Q: What does DFT (r2SCAN) give for polar orthorhombic (Pca21) Hf0.5Zr0.5O2 (biaxially strained (-1%) (101) film, single Hf16Zr16O64 SQS, coherent polarization reversal through the tetragonal structure) (remark: not checked against measurements)?
A: The energy barrier for polarization reversal is 65.1 meV per formula unit and the ferroelectric polarization P_s along c, half of the total reversal 2P_s is 54.3 μC/cm2.

Task: estimate the HSE06 on r2SCAN+rVV10 geometries result for (Sr, Ge)-codoped w-AlN with Sr on 4.17% and Ge on 4.17% of cation sites (fully relaxed, one Al44Sr2Ge2N48 SQS, uniform switching through the layered hexagonal (P6_3/mmc) structure) (remark: not checked against measurements).
Answer: energy barrier for polarization reversal 279.7 meV per formula unit

Q: What does r2SCAN+rVV10 give for wurtzite GaN with Zn on 25% of the cation sites and W on 8.33% of the cation sites (stress-free, one quasi-random Ga32Zn12W4N48 cell, lowest unconstrained path found for polarization reversal in 48 formula units) (remark: not checked against measurements)?
A: The energy barrier for polarization reversal is 105.8 meV per formula unit.

Task: estimate the DFT (r2SCAN) result for polar orthorhombic ZrO2 (space group Pca2_1) with 3.12% of the cations replaced by Al and 1.56% of the anions replaced by H (zero pressure, single Zr31AlO63H SQS realization, uniform (no nucleation or domain walls) switching through the tetragonal phase) (remark: not checked against measurements).
Answer: energy barrier for polarization reversal 34.9 meV per formula unit, end-point energy difference of the switching path (final minus initial) at fixed dopant arrangement 14.0 meV per formula unit and ferroelectric polarization P_s along c, half of the total reversal 2P_s 48.8 μC/cm2

Task: estimate the HSE06 on r2SCAN+rVV10 geometries result for vacancy-compensated Gd-doped Pca2₁ Hf0.5Zr0.5O2, Gd on 12.5% of cation sites and vacancies on 3.12% of O sites ((111) film, biaxial strain ε = 0%, one Hf14Zr14Gd4O62 quasirandom cell, lowest-lying unconstrained +P to −P path found, 32 f.u.) (remark: not checked against measurements).
Answer: energy barrier for polarization reversal 61.4 meV per formula unit

Q: What does DFT (PBEsol) give for polar orthorhombic (Pca21) ZrO2 with C on 1.56% of the anion sites and compensating vacancies on 1.56% of the O sites (stress-free, Zr32CO62 cell, uniform polarization reversal with oxygen crossing the cation planes, through Pbcm) (remark: not checked against measurements)?
A: The energy barrier for polarization reversal is 157.7 meV per formula unit, the end-point energy difference of the switching path (final minus initial) at fixed dopant arrangement is 0.1 meV per formula unit and the ferroelectric polarization P_s along c, half of the total reversal 2P_s is 73.7 μC/cm2.

Q: What does DFT (r2SCAN) give for polar orthorhombic (Pca21) ZrO2 with Sn on 6.25% of the cation sites ((111) film at -2% biaxial strain, one quasi-random Zr30Sn2O64 cell, lowest unconstrained path found for polarization reversal in 32 formula units) (remark: not checked against measurements)?
A: The energy barrier for polarization reversal is 24.5 meV per formula unit.

Task: estimate the DFT (r2SCAN) result for polar orthorhombic (Pca21) ZrO2 with Ga on 3.12% of the cation sites and V on 3.12% of the cation sites (0 GPa, one Zr30GaVO64 quasirandom supercell, spatially uniform +P to −P switching, cross-plane oxygen motion through Pbcm) (remark: not checked against measurements).
Answer: energy barrier for polarization reversal 141.1 meV per formula unit, end-point energy difference of the switching path (final minus initial) at fixed dopant arrangement -0.9 meV per formula unit and ferroelectric polarization P_s along c, half of the total reversal 2P_s 76.3 μC/cm2

Task: estimate the r2SCAN+rVV10 result for ferroelectric Pca21-phase Hf0.5Zr0.5O2 with uncompensated V_O (3.12% of O sites) ((001) film, biaxial strain ε = -2%, one Hf16Zr16O62 quasirandom cell, lowest-lying unconstrained +P to −P path found, 32 f.u.) (remark: not checked against measurements; a path that begins at a vacancy wasn't tried).
Answer: energy barrier for polarization reversal 31.5 meV per formula unit

Task: estimate the DFT (r2SCAN) result for vacancy-compensated Sr-doped Pca2₁ HfO2, Sr on 6.25% of cation sites and vacancies on 3.12% of O sites (film orientation (111), biaxial strain +2%, one Hf30Sr2O62 SQS, switching path: uniform, polar ↔ spacer layer swap) (remark: not checked against measurements; the polar phase is strongly distorted).
Answer: energy barrier for polarization reversal 45.9 meV per formula unit, end-point energy difference of the switching path (final minus initial) at fixed dopant arrangement 32.1 meV per formula unit and ferroelectric polarization P_s along c, half of the total reversal 2P_s 30.3 μC/cm2

Task: estimate the DFT (PBEsol) result for vacancy-compensated Gd-doped Pca2₁ HfO2, Gd on 6.25% of cation sites and vacancies on 1.56% of O sites (biaxially strained (-3%) (001) film, single Hf30Gd2O63 SQS, coherent polarization reversal through the tetragonal structure) (remark: not checked against measurements).
Answer: energy barrier for polarization reversal 65.5 meV per formula unit, end-point energy difference of the switching path (final minus initial) at fixed dopant arrangement 26.3 meV per formula unit and ferroelectric polarization P_s along c, half of the total reversal 2P_s 57.3 μC/cm2

Q: What does DFT (r2SCAN) give for polar orthorhombic (Pca21) Hf0.5Zr0.5O2 with Ba on 3.12% of the cation sites and compensating vacancies on 1.56% of the O sites ((111) film at -3% biaxial strain, one quasi-random Zr16Hf15BaO63 cell, uniform polarization reversal with oxygen crossing the cation planes, through Pbcm) (remark: not checked against measurements)?
A: The energy barrier for polarization reversal is 122.6 meV per formula unit, the end-point energy difference of the switching path (final minus initial) at fixed dopant arrangement is -7.8 meV per formula unit and the ferroelectric polarization P_s along c, half of the total reversal 2P_s is 62.6 μC/cm2.

Q: What does DFT (r2SCAN) give for wurtzite GaN with In on 16.7% of the cation sites ((0001) film at 0% biaxial strain, one quasi-random Ga40In8N48 cell, lowest unconstrained path found for polarization reversal in 48 formula units) (remark: not checked against measurements)?
A: The energy barrier for polarization reversal is 113.1 meV per formula unit.

Q: What does DFT-LDA give for polar orthorhombic Hf0.5Zr0.5O2 (space group Pca2_1) with 6.25% of the cations replaced by La and 3.12% of the anions replaced by Cl (0 GPa, one Hf15Zr15La2O62Cl2 quasirandom supercell, spatially uniform +P to −P switching, cross-plane oxygen motion through Pbcm) (remark: not checked against measurements)?
A: The energy barrier for polarization reversal is 106.4 meV per formula unit, the end-point energy difference of the switching path (final minus initial) at fixed dopant arrangement is 11.5 meV per formula unit and the ferroelectric polarization P_s along c, half of the total reversal 2P_s is 59.3 μC/cm2.

Task: estimate the DFT-LDA result for (Zn, Ge)-codoped w-AlN with Zn on 25% and Ge on 25% of cation sites (stress-free, single Al24Zn12Ge12N48 special quasirandom structure, lowest-barrier path found without constraints for polarization reversal in 48 formula units) (remark: not checked against measurements).
Answer: energy barrier for polarization reversal 103.7 meV per formula unit

Task: estimate the DFT (PBEsol) result for wurtzite GaN with Mg on 25% of the cation sites and Sn on 25% of the cation sites (stress-free, one quasi-random Ga24Mg12Sn12N48 cell, uniform polarization reversal through the layered hexagonal structure) (remark: not checked against measurements).
Answer: energy barrier for polarization reversal 268.9 meV per formula unit, end-point energy difference of the switching path (final minus initial) at fixed dopant arrangement 5.6 meV per formula unit and ferroelectric polarization P_s along c, half of the total reversal 2P_s 121.1 μC/cm2

Task: estimate the HSE06 on r2SCAN+rVV10 geometries result for wurtzite Al0.67Sc0.33N with Ca on 4.17% of the cation sites and Ti on 4.17% of the cation sites (stress-free, one quasi-random Al28Sc16Ti2Ca2N48 cell, lowest unconstrained path found for polarization reversal in 48 formula units) (remark: not checked against measurements; its saddle is one of uniform reversal).
Answer: energy barrier for polarization reversal 54.3 meV per formula unit

Q: What does HSE06 on r2SCAN+rVV10 geometries give for wurtzite AlN with Zn on 8.33% of the cation sites and Hf on 8.33% of the cation sites ((0001) film at -3% biaxial strain, one quasi-random Al40Zn4Hf4N48 cell, uniform polarization reversal through the layered hexagonal structure) (remark: not checked against measurements)?
A: The energy barrier for polarization reversal is 587.0 meV per formula unit.

Task: estimate the r2SCAN+rVV10 result for vacancy-compensated Sr-doped Pca2₁ Hf0.5Zr0.5O2, Sr on 3.12% of cation sites and vacancies on 1.56% of O sites (+1% biaxially strained (001) film, disorder represented by a single Zr16Hf15SrO63 SQS, concerted polarization flip via Pbcm as the oxygens pass between cations from one side of their plane to the other) (remark: not checked against measurements).
Answer: energy barrier for polarization reversal 149.2 meV per formula unit, end-point energy difference of the switching path (final minus initial) at fixed dopant arrangement 0.8 meV per formula unit and ferroelectric polarization P_s along c, half of the total reversal 2P_s 66.3 μC/cm2

Q: What does HSE06 on r2SCAN+rVV10 geometries give for vacancy-compensated Mg-doped wurtzite AlN (Mg on 12.5% of cation sites, vacancies on 4.17% of N sites) (stress-free, single Al42Mg6N46 special quasirandom structure, lowest-barrier path found without constraints for polarization reversal in 48 formula units) (remark: not checked against measurements)?
A: The energy barrier for polarization reversal is 70.3 meV per formula unit.

Task: estimate the DFT (PBEsol) result for vacancy-compensated La-doped Pca2₁ ZrO2, La on 6.25% of cation sites and vacancies on 1.56% of O sites (+2% biaxially strained (001) film, disorder represented by a single Zr30La2O63 SQS, concerted polarization flip via Pbcm as the oxygens pass between cations from one side of their plane to the other) (remark: not checked against measurements).
Answer: energy barrier for polarization reversal 135.9 meV per formula unit, end-point energy difference of the switching path (final minus initial) at fixed dopant arrangement 5.6 meV per formula unit and ferroelectric polarization P_s along c, half of the total reversal 2P_s 68.9 μC/cm2

Q: What does r2SCAN+rVV10 give for polar orthorhombic (Pca21) Hf0.5Zr0.5O2 with La on 6.25% of the cation sites and W on 3.12% of the cation sites (stress-free, one quasi-random Zr15Hf14La2WO64 cell, uniform polarization reversal through the tetragonal structure) (remark: not checked against measurements)?
A: The energy barrier for polarization reversal is 36.1 meV per formula unit, the end-point energy difference of the switching path (final minus initial) at fixed dopant arrangement is -9.9 meV per formula unit and the ferroelectric polarization P_s along c, half of the total reversal 2P_s is 51.0 μC/cm2.

Task: estimate the DFT (PBEsol) result for (Mg, Ti)-codoped w-AlN with Mg on 16.7% and Ti on 16.7% of cation sites ((0001) film, biaxial strain ε = -2%, one Al32Mg8Ti8N48 quasirandom cell, lowest-lying unconstrained +P to −P path found, 48 f.u.) (remark: not checked against measurements).
Answer: energy barrier for polarization reversal 77.5 meV per formula unit

Task: estimate the DFT (r2SCAN) result for polar orthorhombic (Pca21) Hf0.5Zr0.5O2 with Si on 6.25% of the cation sites and uncompensated vacancies on 1.56% of the O sites (stress-free, one quasi-random Hf15Zr15Si2O63 cell, uniform polarization reversal with oxygen crossing the cation planes, through Pbcm) (remark: not checked against measurements).
Answer: energy barrier for polarization reversal 197.5 meV per formula unit, end-point energy difference of the switching path (final minus initial) at fixed dopant arrangement 1.2 meV per formula unit and ferroelectric polarization P_s along c, half of the total reversal 2P_s 85.2 μC/cm2